Sr2Mg2Zn3AgSi4 in Cm by DFT-PBEsol → mean Ag–neighbor distance (7 nearest neighbors) 2.687 Å, mean Zn–neighbor distance (7 nearest neighbors) 2.730 Å